Compound	Symmetry	Case	Theory	Remark	A_iso(³³S) [MHz]	³³S anisotropic hf interaction constant b (A_parallel = a_iso + 2b) [MHz]
ZB indium phosphide	-	sulfur atom occupying a phosphorus lattice site neighboring an oxygen atom occupying a phosphorus lattice site (S_P–O_P), charge +1, spin 1/2, about Cs symmetry, nucleus: S with 4 In at 2.63 to 2.72 Å, part of the defect, 2.72 Å from the atom with the most spin	HSE	this charge is never the stable one; the isotropic part lacks core polarization	18.6	1.98
monoclinic hafnium oxide	P21/c	tungsten atom occupying a hafnium lattice site neighboring a sulfur atom occupying an oxygen lattice site (W_Hf–S_O), charge +1, spin 1/2, on the O site with 4 Hf at a mean 2.20 Å, about C1 symmetry, nucleus: S with 1 W at 2.27 Å and 3 Hf at 2.44 to 2.50 Å, part of the defect, 2.27 Å from the atom with the most spin	PBEsol on HSE06 geometries	the isotropic part lacks core polarization	-5.68	2.99
monoclinic gallium oxide	-	zinc atom occupying a gallium lattice site neighboring a sulfur atom occupying an oxygen lattice site (Zn_Ga–S_O), charge 0, spin 1/2, on the Ga site with 4 O at a mean 1.84 Å and the O site with 3 Ga at a mean 1.91 Å, about Cs symmetry, nucleus: S with 1 Zn at 2.31 Å and 2 Ga at 2.31 to 2.32 Å, part of the defect and with the most spin	HSE	this charge is never the stable one; the isotropic part lacks core polarization	19.9	73.7